Relaxed structures from a DFT study of Zn on Hf's site near the interface of amorphous HfO2 on amorphous InGa3Zn2O8

They can include metastable forms and reference structures, such as a clean host or a free molecule. Learned potentials proposed many of the starting structures, and made any amorphous part.

A periodic cell (Ga60Hf79In20O320Zn41, charge +2), relaxed in HSE06:
520
Lattice="11 11 0 -11 11 0 0 0 25.96" pbc="T T T"
O -4.759 8.44 0.043
Ga 0.877 4.912 0.15
Ga 0.902 15.699 0.194
O 0.709 1.383 0.401
O 4.447 5.995 0.525
Ga -9.215 9.301 0.556
O 3.393 8.573 0.712
Ga 1.756 9.397 0.719
O -6.731 11.02 0.667
O 4.333 11.064 0.672
O 4.508 16.766 0.741
O 0.608 18.908 0.779
O -0.658 5.943 0.919
O -7.547 8.468 0.914
O -0.717 16.709 0.94
O 0.266 8.316 0.996
Zn -6.188 12.937 1.007
Zn 4.808 12.911 0.995
In -1.502 13.507 1.032
In -1.193 2.504 1.141
O -3.281 9.914 1.347
O 7.743 10.001 1.278
O 1.839 5.565 1.633
O -3.819 5.869 1.734
Zn 7.056 7.917 1.745
Zn 7.342 11.896 1.68
O 1.859 16.402 1.66
Zn -3.965 7.973 1.822
In 9.771 9.841 1.835
Zn -3.729 11.763 1.754
O -3.862 16.753 1.784
In -1.25 9.772 1.883
O -10.009 10.322 1.916
Ga 4.555 9.853 2.046
Ga -6.532 9.77 2.078
O 1.116 10.515 2.061
Ga -9.566 12.29 2.144
Zn 5.73 15.591 2.109
O -7.816 13.051 2.189
O -4.652 13.49 2.203
O 6.252 13.663 2.164
Ga 0.558 17.683 2.245
Ga 0.54 6.82 2.271
In 3.554 6.773 2.257
O 3.211 13.051 2.259
O 0.553 13.868 2.277
O -1.991 18.746 2.279
O 0.625 3.051 2.408
O -2.056 7.746 2.442
Ga 1.52 12.3 2.416
O -1.639 11.877 2.462
O 9.371 11.904 2.495
Ga -2.085 16.627 2.53
In 3.483 17.761 2.459
O -2.024 3.81 2.593
Ga -2.107 5.699 2.595
O -2.033 14.724 2.639
Zn 2.613 3.866 2.685
Zn 2.697 14.862 2.698
Zn -5.023 15.386 2.682
O 5.205 8.129 2.787
O -5.805 8.068 2.895
O 1.849 7.942 2.966
O -5.261 10.984 3.005
O 5.845 11.099 2.979
O 1.727 18.811 3.121
O 4.229 4.956 3.318
O -7.708 10.166 3.437
O 4.249 15.93 3.397
O 3.435 10.218 3.489
O -0.366 16.731 3.522
O -0.361 5.863 3.559
Zn 7.603 13.924 3.619
Ga -9.515 9.622 3.709
Zn -6.966 11.987 3.699
Ga 1.649 9.659 3.769
Zn 4.206 12.052 3.762
Zn -3.22 13.67 3.76
Ga 0.118 14.968 3.782
Ga 0.15 4.107 3.883
O -0.744 9.64 3.99
O -0.725 20.634 3.954
O -9.824 11.746 4.054
O 1.22 11.755 4.228
O -2.751 17.071 4.298
O -2.766 6.032 4.383
O 1.902 4.317 4.54
Ga -4.288 10.615 4.487
Ga 6.786 10.656 4.471
In -0.89 11.722 4.548
In 10.102 11.812 4.512
O 1.866 15.177 4.509
In -1.972 18.986 4.473
In -1.974 7.965 4.567
O 7.067 8.878 4.63
Ga -5.58 7.851 4.738
Ga 5.376 7.91 4.666
O -3.929 8.865 4.736
O -4.487 14.715 4.809
O 3.473 6.955 4.86
O -2.991 11.96 4.943
O 3.428 17.859 4.91
O -0.73 2.983 5.04
O 8.055 11.953 4.969
O -0.772 13.912 5.011
Ga 3.451 5.117 5.12
O 6.646 14.56 5.114
Ga 3.4 16.017 5.167
O -7.305 12.955 5.263
O 3.735 12.995 5.306
Ga -3.781 16.239 5.514
Ga -3.776 5.188 5.603
O 1.6 9.234 5.573
O 1.583 20.273 5.559
O -5.113 6.417 5.738
O 5.903 6.481 5.663
O -5.143 11.223 5.985
O 5.882 11.235 5.968
In -9.091 12.259 6.009
In 1.97 12.319 6.096
Zn -5.927 13.955 6.096
Ga 2.731 19.01 6.13
Ga 2.782 8.015 6.173
Zn 5.106 13.948 6.2
O -6.454 8.679 6.336
O 4.576 8.709 6.34
O -1.287 18.915 6.434
O -1.264 7.916 6.502
O -0.177 0.333 6.552
O -0.187 11.318 6.595
Zn 0.043 9.316 6.736
Zn 0.005 20.322 6.687
Ga -0.543 3.408 6.812
O 4.098 4.569 6.782
Ga -3.586 12.062 6.794
Ga 7.457 12.1 6.775
Ga -0.558 14.407 6.775
O 4.034 15.524 6.843
Ga -6.28 10.359 7.118
Ga 4.757 10.388 7.117
O -3.064 16.18 7.219
O 1.07 2.654 7.306
O -3.054 5.19 7.319
O -0.456 5.152 7.309
O 1.045 13.679 7.339
O -0.473 16.151 7.265
Zn -5.352 7.225 7.43
Zn 5.675 7.24 7.384
O -7.989 10.995 7.367
O 3.033 10.994 7.4
O -4.669 13.377 7.487
O -1.895 2.329 7.582
Ga -1.872 6.612 7.648
O -1.907 13.335 7.559
O 6.334 13.318 7.59
Ga -1.881 17.616 7.593
O 2.045 7.434 7.735
O 2.022 18.439 7.719
O -2.695 10.759 7.79
O 8.32 10.755 7.784
O -3.607 7.649 8.233
O 7.412 7.641 8.217
Ga 9.923 11.643 8.199
Ga -1.097 11.665 8.203
Zn 0.925 5.897 8.306
Zn 0.906 16.9 8.274
O -5.217 10.421 8.595
O 5.794 10.403 8.61
In -3.3 3.601 8.698
Ga 4.225 4.687 8.733
O 0.433 9.797 8.688
In -3.298 14.621 8.655
O 0.399 20.819 8.66
Ga 7.458 9.411 8.849
Ga 4.197 15.669 8.781
O -6.468 6.656 8.9
O 4.554 6.663 8.86
Ga -3.559 9.411 8.858
Ga -8.805 10.347 8.893
Ga 2.216 10.339 8.931
Zn 1.789 2.67 9.016
Zn 1.768 13.667 9.052
O -7.214 13.898 9.12
O -0.799 6.897 9.237
Zn -5.551 12.594 9.15
Zn 5.469 12.551 9.198
O 3.762 13.876 9.162
O -0.804 17.892 9.196
Ga 2.844 18.4 9.443
Ga 2.864 7.391 9.466
O -4.973 15.645 9.532
O 2.383 5.472 9.604
O -7.542 9.189 9.567
O 3.474 9.176 9.597
O 6.007 15.636 9.563
O 2.357 16.463 9.586
Ga -0.273 8.689 10.028
O -9.043 11.791 9.959
O 1.952 11.783 9.992
O -1.101 12.001 10.03
O 9.905 11.994 10.031
O -3.828 13.062 10.044
Ga -0.275 19.692 10.007
O -2.055 9.325 10.123
O 8.952 9.315 10.123
O 7.183 13.054 10.102
In -4.683 6.641 10.195
In 6.326 6.645 10.176
O -2.13 15.165 10.419
O -2.131 4.161 10.466
O -4.581 8.84 10.473
O 6.434 8.829 10.471
O 1.35 7.833 10.616
O 1.338 18.833 10.596
Ga -1.449 5.873 10.703
Ga -6.134 9.909 10.663
Ga 4.883 9.892 10.68
O -6.174 11.73 10.745
Ga -1.441 16.868 10.671
O 1.127 3.156 10.752
O 4.819 11.71 10.777
O 1.125 14.148 10.79
Ga 8.317 11.936 11.018
Ga -2.71 11.95 10.992
Zn 0.469 11.445 11.138
Zn -10.511 11.455 11.124
O -2.863 6.863 11.176
In -7.689 13.002 11.208
In 3.31 13 11.233
O -2.852 17.853 11.164
Ga 1.845 4.808 11.405
Ga 1.845 15.826 11.383
Zn -3.746 14.497 11.538
Zn 7.248 14.471 11.564
O 3.532 4.017 11.693
O -0.019 5.331 11.699
Ga -3.052 8.818 11.673
Ga 7.956 8.803 11.672
O 3.524 15.029 11.693
O -0.018 16.323 11.685
O 5.085 6.671 11.849
O 0.1 20.609 11.845
O -5.905 6.678 11.879
O 0.078 9.599 11.85
In -0.714 3.156 12.036
In -0.706 14.139 12.038
O -3.321 10.704 12.192
O 7.699 10.682 12.203
O -6.468 9.397 12.376
O 4.556 9.388 12.397
Ga 4.729 5.058 12.517
Ga 1.135 8.036 12.499
O -2.629 13.115 12.471
O 8.36 13.096 12.514
Ga 4.716 16.064 12.528
Ga 1.138 19.046 12.488
O -0.015 1.298 12.805
O 2.112 6.322 12.833
O 0.009 12.291 12.836
O 2.116 17.324 12.809
O -8.191 11.958 12.923
O 2.857 11.981 12.979
O -4.775 15.11 12.959
O 6.207 15.095 12.962
Zn 5.702 8.043 13.178
Zn -5.3 8.079 13.179
O 1.275 3.72 13.338
O -0.404 7.407 13.417
O 7.604 8.244 13.361
O -3.392 8.265 13.367
O 1.285 14.703 13.394
O -0.398 18.41 13.398
Zn -0.631 10.411 13.461
Zn 10.394 10.427 13.456
Zn -7.543 10.234 13.619
Zn 3.468 10.224 13.627
O -1.292 4.207 13.813
O -1.289 15.211 13.79
Hf 0.26 5.524 13.878
Hf 0.269 16.522 13.859
O 2.117 8.627 14.046
O 2.113 19.626 14.047
Hf 1.548 1.936 14.103
Hf -3.594 11.81 14.073
Hf 7.42 11.801 14.082
Hf 1.562 12.925 14.147
O 4.303 5.25 14.363
O 4.313 16.24 14.379
Zn -2.093 7.443 14.53
Zn -2.07 18.467 14.517
Hf 3.18 6.928 14.703
O -2.089 10.686 14.722
O 8.934 10.687 14.717
O -5.28 13.031 14.705
O 5.72 13.006 14.745
Hf 3.191 17.934 14.697
O 4.932 7.94 14.962
O -6.074 7.952 14.956
O 0.519 10.787 15.046
Hf -5.258 15.024 15.032
Hf 5.768 15.011 15.012
O -10.449 10.83 15.054
O -4.877 10.633 15.266
O 6.136 10.623 15.321
O -2.524 13.144 15.31
O 8.452 13.128 15.336
O 1.665 5.693 15.38
O 1.675 16.695 15.35
O 3.327 10.549 15.54
O -7.69 10.581 15.524
O -8 13.426 15.511
O -3.648 5.053 15.568
O -0.917 5.943 15.625
O 3.025 13.364 15.629
O -3.67 16.071 15.562
O -0.909 16.949 15.601
O 0.352 2.24 15.738
Hf -1.837 4.07 15.813
O 0.42 13.15 15.82
Hf -1.875 15.104 15.771
Hf -9.416 9.471 16.142
Hf 1.566 9.467 16.137
Hf -1.079 11.848 16.104
Hf 4.616 11.944 16.142
Hf 9.938 11.853 16.098
Hf -6.402 11.999 16.113
O -3.074 7.852 16.17
O -3.032 18.901 16.15
Hf 6.171 8.828 16.419
Hf -4.845 8.876 16.421
O 2.71 7.7 16.592
O 2.708 18.69 16.585
O -0.012 8.122 16.703
O 0.004 19.112 16.695
O -5.577 14.938 17.019
O 5.433 14.966 17.003
O -0.037 15.108 17.046
O -0.04 4.126 17.086
Hf 0.677 6.214 17.092
Hf 0.69 17.202 17.053
Hf 1.81 2.988 17.153
Hf 1.813 13.96 17.23
O -5.536 7.212 17.54
O 5.475 7.153 17.525
O -0.926 10.397 17.511
O 10.12 10.384 17.487
O -5.065 12.218 17.617
O -2.567 4.283 17.712
Hf -4.123 5.687 17.742
Hf -1.874 8.506 17.727
O 5.85 12.169 17.746
O -2.572 15.277 17.68
Hf -1.832 19.475 17.738
Hf -4.158 16.612 17.808
O -1.497 1.839 17.874
O -6.068 9.731 17.922
O -3.526 9.698 17.885
O 7.518 9.692 17.902
O -8.825 10.077 17.892
O 2.059 10.213 17.857
O -1.525 12.836 17.876
O -7.516 12.892 17.9
O 2.185 4.824 18.018
O 4.966 9.656 17.957
O 2.178 15.823 18.012
O 3.49 12.911 18.132
Hf 3.692 8.028 18.418
Hf -7.335 8.113 18.421
O 1.027 1.738 18.53
O 0.956 12.777 18.641
O -2.755 6.86 18.677
O -2.768 17.85 18.672
Hf -5.736 13.846 18.806
Hf 5.326 13.952 18.758
Hf -0.967 3.652 18.914
O -0.261 5.756 18.926
O 1.64 7.477 18.943
Hf -0.992 14.656 18.863
O -0.268 16.785 18.862
O 1.648 18.521 18.977
Hf 6.486 10.832 19.233
Hf -4.625 10.937 19.203
Hf -0.979 11.44 19.249
Hf 10.102 11.429 19.229
Hf -8.332 11.501 19.32
Hf 2.551 11.469 19.376
O -4.969 15.779 19.411
O 6.087 15.839 19.371
O -0.876 8.438 19.529
O -0.87 19.437 19.553
O 3.843 6.484 19.715
O 3.829 17.484 19.66
O -4.108 13.106 19.814
Hf 1.76 5.594 19.918
O 6.826 13.075 19.856
Hf 1.764 16.645 19.896
O 3.171 9.378 20.016
O -6.386 11.938 19.99
O -7.769 9.425 20.108
O -2.675 10.804 20.108
O 8.403 10.785 20.138
O -10.219 10.79 20.178
O 0.719 10.794 20.227
O -2.198 15.532 20.221
O 0.718 3.875 20.313
O -2.165 4.524 20.281
O 0.659 14.95 20.282
Hf -1.567 6.513 20.439
O 4.56 11.609 20.358
O -6.825 14.442 20.446
Hf -1.523 17.465 20.422
O -1.139 2.072 20.45
Hf 0.951 8.745 20.47
O -1.232 13.112 20.467
O 4.295 14.453 20.45
Hf 0.963 19.77 20.528
O 6.223 9.632 20.911
O -4.903 9.749 20.917
O -8.644 12.616 21.132
O 2.366 12.743 21.103
Hf 4.738 5.296 21.193
Hf 4.739 16.398 21.154
O 0.396 6.809 21.251
O -2.992 7.685 21.304
Hf -3.356 14.226 21.302
Hf 7.573 14.275 21.303
O 0.412 17.773 21.252
O -2.887 18.625 21.348
Hf 0.528 13.325 21.45
Hf 0.546 2.266 21.54
O 2.632 5.578 21.733
O 4.322 11.104 21.697
O 2.655 16.57 21.71
Hf 4.362 8.941 21.805
Hf -2.954 9.633 21.795
Hf 8.199 9.565 21.817
Hf -6.655 9.069 21.87
O -0.644 20.44 21.94
O -4.378 4.939 21.967
O -5.733 7.202 22.031
O -0.807 9.407 21.958
Hf -6.798 13.024 22.012
O -4.35 15.881 21.97
O 5.295 7.163 22.059
O 2.289 8.438 22.093
Hf 4.2 13.195 22.086
O 2.271 19.403 22.166
O -1.872 5.752 22.479
O -6.807 10.979 22.534
O -4.781 13.145 22.517
O -1.821 16.6 22.483
O 6.199 13.212 22.558
O -2.307 2.832 22.933
O -6.747 14.995 22.918
Hf -3.77 6.702 22.952
Hf 1.611 6.793 23.037
O -2.353 13.84 23.036
O 4.22 15.068 22.95
Hf -3.689 17.595 22.965
O 0.464 3.479 23.116
O 0.432 11.923 23.092
O 0.511 14.466 23.091
Hf 1.626 17.712 23.069
O 0.451 0.934 23.263
O -2.422 10.825 23.437
O 7.317 8.62 23.52
O -3.859 8.735 23.476
O 8.782 10.673 23.506
Hf -0.446 10.212 23.712
Hf -1.319 4.403 23.841
O 4.318 9.227 23.82
Hf -0.238 21.097 23.77
O 3.275 12.54 23.88
O -6.747 8.948 24.018
O -7.845 12.723 24.044
Hf -1.33 15.352 23.971
O 0.285 19.086 23.955
O 0.466 8.33 24.064
O 3.162 6.469 24.25
O 5.856 5.997 24.447
Hf 1.423 13.147 24.443
Hf -3.928 13.172 24.424
Hf 7.154 13.275 24.441
O 3.099 17.368 24.417
O 0.308 5.85 24.464
O -5.187 6.018 24.495
Hf -7.107 10.878 24.573
O 0.338 16.679 24.56
Hf 1.276 2.234 24.668
O -2.515 6.709 24.73
Zn 4.352 11.011 24.668
O -4.981 11.342 24.685
O 6.309 11.367 24.673
Hf 4.167 4.596 24.796
O -2.471 17.343 24.755
O -9.132 10.222 24.944
Hf 4.188 15.543 24.853
O -2.953 4.054 25.003
Hf 7.58 9.915 25.129
Hf -3.538 9.963 25.147
Hf 4.64 7.634 25.152
Hf -6.38 7.499 25.346
O 1.256 10.589 25.275
O -2.819 14.769 25.335
O 2.343 3.912 25.424
Hf -0.793 7.426 25.373
O -1.508 9.409 25.399
O 5.447 14.04 25.419
O -5.55 14.092 25.427
O 2.404 14.729 25.442
Hf -0.802 18.276 25.428
O -0.306 3.554 25.534
O -1.324 20.351 25.545
O -0.174 14.22 25.558
Zn -3.736 5.585 25.824
O 0.78 11.828 25.874
O -2.841 12.16 25.875
O 8.308 12.468 25.944
Zn -3.879 16.346 25.872
O 6.289 8.426 25.952
